DFT results

* alpha-AlF3 in R-3c, Nb on Al's site: DFT-HSE06 distance from the Nb atom to its nearest neighbour, F (charge -1) 2.12 Å, displacement of the Nb atom from the lattice site (charge -1) 0.00 Å
* V_O in amorphous In-Hf-O (In:Hf = 5:1 at. ratio), mean of the values at the individual sites: HSE06 (relaxed in HSE06) (remark: a learned potential made the glass; probably too shallow; leaves out levels buried in the valence band, so may be too shallow; some of its traps are shallow in r2SCAN, and may ionise in a larger cell) filled Kohn-Sham defect level relative to the conduction band minimum (charge 0) -1.21 eV
* fluorinated monoclinic HfO2(001), with 7.6 bridging F per nm², N atom (bonded to 2 C and Si, and to Hf of the surface) of intact adsorbed SiMe2(NMe2)2, coverage 0.95 per nm²: r²SCAN+rVV10 (remark: one of several forms of this termination; the surface is metastable, as it has a lower form) bond length N-C 1.49 Å, bond length N-Si 1.85 Å, bond length N-Hf (to the surface) 2.50 Å, height above the adsorbate-free surface's top heavy atom 1.5 Å
* amorphous SiO2 with 4.1 OH/nm², band of the Si-O stretch of OH bonded to Si (mixed with the motion of the slab's own bonds; the lower in wavenumber of 2 such; one mode per cell) at the reacting site before the step O-H* + O-MoOCl3* → (O)2MoOCl2* + HCl (earlier: MoOCl4 binds at O-H and loses Cl as HCl), slab model with a cell area of 1.5 nm²: r²SCAN+rVV10 (remark: one small patch, and a learned potential made the glass) mean length of the stretching bonds 1.621 Å, Cartesian force constant between the bond's two atoms (along the bond) 27.6 eV/Å², share of the named motion in the band 69 %